Calculated properties

Calculations on the etch step (*O)3Si(CH3) + HF(g) + HF(g) → (*O)3SiF + CH4(g) + HF(g) (HF replacing CH3, with a second HF as the proton's relay) on α-SiO2 (cristobalite) (101) with 4.9 surface Si-CH3 moieties per nm² (A_cell = 1.63 nm²) with r2SCAN+rVV10 yield a highest occupied level of the slab (after the step, with any gaseous product gone, relative to vacuum) of -7.53 eV, a lowest unoccupied level of the slab (after the step, with any gaseous product gone, relative to vacuum) of -0.75 eV and a change in the cell's outward dipole (after the step, with any gaseous product gone, from the surface before the step) of -0.20 e Å. Calculations on the etch step H(g) → H (on the site's neighbour Ge), with the surface's Ge-Ge parted (the first reaction of H• near the Ge-Ge back bond of (*Ge)3GeF) on Ge(111), with one F on each top Ge atom (1.25 nm² cell) with r2SCAN+rVV10 (remark: a structure isn't fully relaxed; its k-points omit Γ, so the gap may be too wide) yield a highest occupied level of the slab (before the step, relative to vacuum) of -7.42 eV and a lowest unoccupied level of the slab (before the step, relative to vacuum) of -6.05 eV. With r2SCAN+rVV10, we obtain for the etch step (*Si)2SiBr2 + HCl(g) → (*Si)SiBr2Cl + *SiH (HCl breaking the Si-Si back bond; once the site has reacted with 1 Br2) on dimerized Si(100)-(2×1) with one terminal Si-Br bond per dimer atom (A_cell = 1.18 nm²) (remark: includes the strain of a crowded layer; its k-points omit Γ, so the gap may be too wide; one ligand starts as a bridge to another atom) a highest occupied level of the slab (before the step, relative to vacuum) of -5.82 eV and a lowest unoccupied level of the slab (before the step, relative to vacuum) of -4.41 eV.